monoclinic CdFeO<sub>8</sub>S<sub>2</sub> (C2/m); r2SCAN+U; quadrupole coupling size (S) 1.20 MHz; highest NQR line (S) 0.688 MHz